formula	space group	system	theory	remark	result
BaCaMg	Imma	-	vdW-DF2	-	density of states within about 0.2 eV of the Fermi energy 1.249 states/eV per atom
AgAl5	P-3m1	-	OFR2	-	density of states within about 0.2 eV of the Fermi energy 0.385 states/eV per atom
VMo2CrO6	R3	-	MS1	-	density of states within about 0.2 eV of the Fermi energy 0.436 states/eV per atom
Cu3Au-type TiIr3	-	at 10 gigapascals	GGA-PBEsol	-	density of states within about 0.2 eV of the Fermi energy 0.633 states/eV per atom; ⟨vF⟩ 5.121 10⁵ m/s
Ir2Au	I4/mmm	-	GGA-PBEsol	-	density of states within about 0.2 eV of the Fermi energy 1.056 states/eV per atom; ⟨vF⟩ 3.847 10⁵ m/s; Voigt–Reuss–Hill shear modulus 105.5 GPa; Young's modulus E in the Hill approximation 280.6 GPa; elastic constant C11 458.9 GPa; elastic constant C12 195.4 GPa
Au2Pt	Immm	fixed Rh2Pt cell	HISS	-	density of states within about 0.2 eV of the Fermi energy 0.237 states/eV per atom; ⟨vF⟩ 12.72 10⁵ m/s
AlB2-type NbB2	P6/mmm	-1.6% biaxial strain in the (10-10) plane	PBEsol+SOC	-	density of states within about 0.2 eV of the Fermi energy 0.314 states/eV per atom; ⟨vF⟩ 8.567 10⁵ m/s; energy relative to the unstrained structure 10.00 meV per atom; mean biaxial stress (tension positive) -11.31 GPa
Nb3Cu2	I4/mmm	at 4 gigapascals	AM05	-	density of states within about 0.2 eV of the Fermi energy 0.613 states/eV per atom
Ba2MnZn2As2O2	I4/mmm	biaxial ε∥ = -0.5%, (001) plane	r²SCAN	-	density of states within about 0.2 eV of the Fermi energy 0.053 states/eV per atom; degree of spin polarisation around EF 41.84 %; largest single-site spin moment (m_max) 4.162 μB; energy relative to the unstrained structure 0.507 meV per atom; mean biaxial stress (tension positive) -0.851 GPa
W2Cr3Fe	Amm2	fixed W2Cr3Mo cell	GGA-PBEsol	-	density of states within about 0.2 eV of the Fermi energy 1.003 states/eV per atom; degree of spin polarisation around EF 34.61 %; largest single-site spin moment (m_max) 1.882 μB
Ti2MoSi2	C2/m	-	r²SCAN+SOC	-	density of states within about 0.2 eV of the Fermi energy 0.856 states/eV per atom
HfNb2Si2C5	R3m	-	r²SCAN+SOC	doubtful: the average over energy may be far from the value at the Fermi level itself, and can even change the other way	density of states within about 0.2 eV of the Fermi energy 0.346 states/eV per atom
ZrW2N3	Cm	-	GGA-PBEsol	-	density of states within about 0.2 eV of the Fermi energy 0.318 states/eV per atom; Voigt–Reuss–Hill shear modulus 196.7 GPa; Young's modulus E in the Hill approximation 494.9 GPa; isotropically averaged Drude plasma energy 3.938 eV; (ρλ)_avg over directions 15.07 10⁻¹⁶ Ω m²; Poisson's ratio (Voigt–Reuss–Hill average) 0.258
MnCoSe2	P-4m2	-	rVV10+SOC	doubtful	density of states within about 0.2 eV of the Fermi energy 0.993 states/eV per atom; largest single-site spin moment (m_max) 2.610 μB; largest single-atom μ_orb (magnitude) 0.083 μB
NbRuAl	Cmcm	on the lattice of ZrRuAl	vdW-DF2	-	density of states within about 0.2 eV of the Fermi energy 0.624 states/eV per atom
ScCo2Ag	P4/mmm	-	r²SCAN+SOC	-	density of states within about 0.2 eV of the Fermi energy 0.533 states/eV per atom; largest single-site spin moment (m_max) 1.308 μB; largest single-atom μ_orb (magnitude) 0.076 μB
Ti3S2Se2Te2	P3m1	-	r²SCAN+D3(BJ)	-	density of states within about 0.2 eV of the Fermi energy 0.331 states/eV per atom
NbNiGe	F-43m	-	GGA-PBEsol	-	density of states within about 0.2 eV of the Fermi energy 0.984 states/eV per atom; ⟨vF⟩ 2.946 10⁵ m/s; Voigt–Reuss–Hill shear modulus 72.49 GPa; Young's modulus E in the Hill approximation 191.8 GPa; elastic constant C11 270.6 GPa; elastic constant C12 135.7 GPa
Zr6GaGe	P-6m2	-	LAK	doubtful	density of states within about 0.2 eV of the Fermi energy 0.521 states/eV per atom
NiAg3	P4/mmm	-	OFR2	-	density of states within about 0.2 eV of the Fermi energy 0.612 states/eV per atom; ⟨vF⟩ 4.610 10⁵ m/s
MnPd2Pb	Fm-3m	biaxial ε∥ = +2.4%, (001) plane	LDA	-	density of states within about 0.2 eV of the Fermi energy 0.601 states/eV per atom; ⟨vF⟩ 5.146 10⁵ m/s; degree of spin polarisation around EF -9.88 %; largest single-site spin moment (m_max) 3.938 μB
ordered HfZr0.5Ti0.5N	Amm2	-	OFR2	-	density of states within about 0.2 eV of the Fermi energy 0.431 states/eV per atom
LuIr2Al3	P6/mmm	-	HSE	-	density of states within about 0.2 eV of the Fermi energy 0.451 states/eV per atom
Y2NiZnSi2	Pmm2	at 5 gigapascals	GGA-PBEsol	doubtful: it relaxed to a cell whose proportions differ from the given one's by over 8%	density of states within about 0.2 eV of the Fermi energy 0.547 states/eV per atom